When RuNi5 (Amm2) ((010) plane strained biaxially by +1.2%) is calculated with PBEsol+DMFT, the largest lasting moment of a d shell in the paramagnet is 0.375 μB, the largest instantaneous moment of a d shell is 1.569 μB and the mass enhancement of the quasiparticles is 1.970.
We ran optB88-vdW on Ba2Pd3O5 (Cmmm) (at 15 GPa) and found that its calculated band gap is 0.00 eV.
When Fe4PtPd (F-43m) (spins tetrahedral) is calculated with DFT (PBEsol), the density of states within about 0.2 eV of the Fermi level is 1.181 states/eV per atom, the largest spin moment on one atom is 2.077 μB and the energy relative to the parallel start is 191.5 meV per Fe atom.
We ran DFT (LDA) on matlockite-type BaFI and found that its calculated smallest direct gap is 3.662 eV.
We ran DFT (r2SCAN) on SrCuSeF (P4/nmm) (+1.5% biaxial strain in the (001) plane, other dimensions held) and found that its median energy of the optical transitions is 5.956 eV, its energy relative to the unstrained cell is 3.489 meV/atom and its mean in-plane stress, positive in tension is 2.233 GPa.
When Fe2Pd6Au (Fmmm) (collinear AFM, moments changing sign from one (110) plane to the next) is calculated with DFT (r2SCAN) (remark: doubtful: it includes the strain energy of another functional's geometry), the energy relative to the ferromagnetic start is 67.14 meV per Fe atom.
When anatase TiO2 (I41/amd) (-1% biaxial strain in the (001) plane) is calculated with DFT (PBEsol), the lowest optical phonon at the zone centre (negative if imaginary) is 155.5 cm⁻¹, the mean electronic relative permittivity is 6.672, the long-wavelength refractive index (mean over directions) is 2.583 and the birefringence (extraordinary less ordinary index) is -0.121. Measurements on unstrained TiO2 (anatase, I41/amd) find an electronic permittivity of 6.25 (single crystal, from square of refractive index), a refractive index of 2.6 (at 589 nm, single listed index) and a size of the birefringence of 0.073 (at 589 nm, uniaxial negative).
When Ce2GaAl4Si (Amm2) is calculated with DFT (r2SCAN), the bulk modulus is 77 GPa.
We ran DFT (PBEsol) on Ni3Au3Ga2 (Pmmm) and found that its density of states within about 0.2 eV of the Fermi level is 0.469 states/eV per atom, its shear modulus (Hill average) is 46.49 GPa, its Young's modulus (Hill average) is 128.4 GPa, its Poisson's ratio (Hill average) is 0.380, its longitudinal speed of sound in a polycrystal is 4.191 km/s and its transverse speed of sound in a polycrystal is 1.841 km/s.
We ran hybrid DFT (HSE06) on dolomite-type Mg0.5Cd0.5CO3 (-4.5% [11-20] uniaxial strain) and found that its calculated smallest direct gap is 6.529 eV.
When CrF6 (R-3) (+1.5% (11-20) biaxial strain, out-of-plane dimension fixed) is calculated with rev-vdW-DF2, the energy relative to the unstrained cell is -0.753 meV/atom and the mean in-plane stress, positive in tension is 0.430 GPa.
We ran DFT (PBEsol) on WNi3 (P63/mmc) ((11-20) plane strained biaxially by +2.4%) and found that its density of states within about 0.2 eV of the Fermi level is 0.914 states/eV per atom, its energy relative to the unstrained cell is 17.88 meV/atom and its mean in-plane stress, positive in tension is 10.47 GPa.